| Compound | Symmetry | System | Method | Result |
|---|---|---|---|---|
| Rb$_{2}$K$_{3}$Cl$_{5}$ | C2/m, monoclinic | (001)-plane biaxial strain: -2% | SevenNet-0+D3(BJ) (machine-learned potential) | strain-induced change in total energy 2.140 meV/atom; mean in-plane stress σ$_{∥}$ (positive = tensile) -0.582 GPa |
| SrVSb$_{2}$ | I4/mmm, tetragonal | (110)-plane biaxial strain: +0.5% | MACE-MPA-0 (machine-learned potential) | V/N 28.0 A^3/atom |
| Ca$_{4}$HfO$_{6}$ | R$\bar{3}$c, rhombohedral | - | SevenNet-0 (machine-learned potential) | formation energy per atom -3.08 eV atom⁻¹ |
| Cd$_{2}$SeTe | R3m, rhombohedral | - | DFT (PBEsol) | calculated smallest direct gap 0.148 eV |
| V$_{4}$ZnC$_{3}$ | P6$_{3}$/mmc, hexagonal | - | DFT (PBEsol) | density of states N(E) averaged over approximately E$_{F}$ ± 0.4 eV 0.496 states/eV per atom |
| In$_{3}$GaSe$_{4}$ | I422, tetragonal | (110)-plane biaxial strain: +1.2% | PET-MAD-S 1.6 (machine-learned potential) | strain-induced change in total energy 1.457 meV/atom; mean in-plane stress σ$_{∥}$ (positive = tensile) 0.693 GPa |
| InGaSe$_{3}$ | P6$_{3}$/mmc, hexagonal | - | MACE-MPA-0 (machine-learned potential) | formation energy per atom -0.41 eV atom⁻¹ |
| TaVW$_{2}$ | Pmmm, orthorhombic | - | vdW-DF | V/N 16.4 A^3/atom |